Br2/cubic TaN(100) adsorption system (bare surface, distorted), coverage 0.65 per nm², reacted: split into 2 × Br (on Ta), 1 Br-Br bond opened by rev-vdW-DF2 (remark: the thin slab distorts; the surface is metastable, as it has a lower form) => shortest interfacial Br-Ta bond, adsorbate Br to substrate Ta 2.55 Å